Calculated properties

compound	symmetry	case	functional	remark	result
CaZnPH	No. 166	-	DFT (PBEsol)	-	volume 16.2 Å³ per atom
KTcCl₃	No. 9	S substitutional on Cl (SCl) (site 1 of 6), 1 out of 24	r²SCAN+rVV10	doubtful: it includes the strain energy of another functional's geometry	substitution energy 0.92 eV
HfRu₂Ge	No. 225	Pb substitutional on Ge (PbGe), 1 out of 8	r²SCAN+rVV10	-	substitution energy 1.70 eV
Mg₄Ni₂PdCu	No. 12	-	HSE12	doubtful: it includes the strain energy of another functional's geometry	energy of mixing from Mg4Pd3Cu and Mg4Ni3Cu in the R-3m structure 8.893 meV/atom